HgCdZn (Fmmm) by r²SCAN+rVV10 => theoretical density 10.62 g cm⁻³, energy relative to the most stable decomposition products 70 meV per atom, E_coh 1.19 eV/atom, D(EF) 0.26 per eV per atom